DFT results

At the RPBE on rescaled r²SCAN geometries level, interstitial S in Ni2Si (Pnma) (under 1 bar of S2, if no compound forms) (remark: not checked against measurements; the small cell strains the interstitial, raising its energy) shows a base-10 logarithm of the solid solubility of sulfur at 100 °C in atoms per matrix atom of -54.8, a base-10 logarithm of the solid solubility of sulfur at 400 °C in atoms per matrix atom of -32.8 and a base-10 logarithm of the solid solubility of sulfur at 800 °C in atoms per matrix atom of -22.4.